With a mean-field microkinetic model on optB88-vdW//rev-vdW-DF2 (worse than guessing on published processes), we obtain for Ni(EtCp)2/Si2Cl6/H2 thermal ALD of NiSi on Ni/Si-terminated NiSi(111) (doses: 10 Pa for 2 s then 100 Pa for 10 s then 100 Pa for 10 s, with 5 s purges) (remark: this model missed its lab check; growth from the precursor alone may be false; the model has no sink for the precursor's carbon, so any that stays limits growth; no growth of NiSi; that may be false, as this functional puts deposition too far uphill) a net Ni growth per cycle (100 °C) of 0.016 atoms/nm² and a net Si growth per cycle (100 °C) of 0.00 atoms/nm².